Calculated properties

- ScAg4 [I4/m, tetragonal], (110) face, 4.6 Å thin film: HSE03 (remark: doubtful) density of states within about 0.2 eV of the Fermi level 0.461 states/eV per atom
- TiCoNi2Al2 [Cmmm, orthorhombic], (010) face, 18.6 Å thin film: HSE06 hybrid DFT density of states within about 0.2 eV of the Fermi level 0.281 states/eV per atom
- MnCo3Ga4 [P4/mmm], (110) surface, 5.9 Å film: DFT (PBEsol) density of states within about 0.2 eV of the Fermi level 0.881 states/eV per atom, largest spin moment on one atom 3.211 μB
- Co2ZnSi [P4/mmm], (110) surface, 7.6 Å film: r2SCAN+rVV10 density of states within about 0.2 eV of the Fermi level 0.738 states/eV per atom
- Zr2N [P-3m1]: v2-sregTM density of states within about 0.2 eV of the Fermi level 0.987 states/eV per atom, mean Fermi velocity 2.546 10⁵ m/s
- Ir2Pd3 [R-3m], (10-11) surface, 9.4 Å film: r2SCAN meta-GGA density of states within about 0.2 eV of the Fermi level 1.316 states/eV per atom
- LaSnSe [P4/nmm], (100) surface, 12.5 Å film: r2SCAN meta-GGA density of states within about 0.2 eV of the Fermi level 0.541 states/eV per atom
- U2SbN2 [P-3m1, trigonal], (11-20) face, 7.6 Å thin film: DFT (PBEsol) density of states within about 0.2 eV of the Fermi level 1.860 states/eV per atom, spin polarisation near the Fermi level 83.67 %, largest spin moment on one atom 1.151 μB
- YPdBC, (100)-oriented film, approximately 9 Å thick, indexed in the ordered unit cell, with Pt on the outermost Pd sites: r2SCAN meta-GGA density of states within about 0.2 eV of the Fermi level 0.229 states/eV per atom
- Cu5Zn2Al [I4/mmm], (100) surface, 7.4 Å film: HSE06 hybrid DFT (remark: doubtful) density of states within about 0.2 eV of the Fermi level 0.297 states/eV per atom
- Ca2Ir2In, (100)-oriented film, approximately 10 Å thick, indexed in the ordered unit cell, with Ba on the outermost Ca sites: HSE06 hybrid DFT density of states within about 0.2 eV of the Fermi level 0.383 states/eV per atom
- 1T-tantalum ditelluride [P-3m1, trigonal], atomically thin sheet, 4-layer: DFT-LDA density of states within about 0.2 eV of the Fermi level 0.622 states/eV per atom
- indium(I) selenide (In2Se) [Cmcm, orthorhombic], (001) face, 6.0 Å thin film: HSE06 hybrid DFT density of states within about 0.2 eV of the Fermi level 0.302 states/eV per atom
- MgSc2N [P63/mmc, hexagonal]: GAM density of states within about 0.2 eV of the Fermi level 0.966 states/eV per atom
- ZrCoC [P-62m], (10-10) surface, 5.1 Å film: DFT (PBEsol) density of states within about 0.2 eV of the Fermi level 0.793 states/eV per atom, largest spin moment on one atom 0.336 μB
- HfTiNbSn, (110)-oriented film, t ≈ 12 Å, outermost Sn atoms replaced with In: HSE06 hybrid DFT density of states within about 0.2 eV of the Fermi level 0.730 states/eV per atom